DFT results

Compound & Symmetry & Case & Functional & Remark & Result \\
\hline
AlIn7P3Sb5 & P3m1 & +2.4% (0001) biaxial strain & vdW-DF2 & - & volume 36.6 Å³/atom \\
Ag4CuNiGe2 & Pmm2 & - & MACE-MPA-0 (machine-learned potential) & without LO-TO splitting & top optical phonon 177 cm-1 \\